Formula; Case; Method; Remark; Result
methyl-terminated OSG (SiCOH) with Me/Si ≈ 0.67 (Si27C18O45H54 cell); reaction Si-O + H2 → Si-H + H-O of one molecule with one Si-O bond, one bond chosen as representative, 1.61 Å long, coordination 4 O at the attacked Si and 2 Si at the leaving O, angle at that O 145°; r2SCAN+rVV10; "not checked against measurements; the glass is a bond-switching model"; pre-reactive complex energy relative to the separated reactants (free molecule and empty glass) -0.09 eV
gas-phase dissociation MoO2(NEtMe)⁺ → MoO(NEtMe) + O⁺; -; ωB97M-V//ωB97X-D3(BJ); not checked against measurements; fragmentation energy at 0 K 12.24 eV